Computed values

Within DD-RSH-CAM, an interstitial aluminum atom (Al(i)) in cubic BAs in F-43m (remark: this charge state isn't settled) is found to have a nearest-neighbour Al–B distance, charge state +2 of 2.12 Å, a nearest-neighbour Al–B distance, charge state +1 of 2.10 Å and a nearest-neighbour Al–B distance, charge state 0 of 2.10 Å.